Computed values

Task: estimate the r2SCAN+rVV10 result for PbBiO$_{2}$(IO$_{3}$) (space group Aem2).
Answer: volume 17.7 Å³/atom

Q: What does r²SCAN give for CsTaWO6 (space group P4122)?
A: The volume is 15.6 Å³/atom.